r²SCAN gives a Li interstitial (Liᵢ) in pentatitanium trisilicide (Ti₅Si₃) (P6₃/mcm, #193) a Li magnetic moment of 0.0 μB, an Ω_rel of 11.4 Å3, a minimum Li-Ti distance of 2.38 Å and a minimum Li-Si distance of 3.03 Å.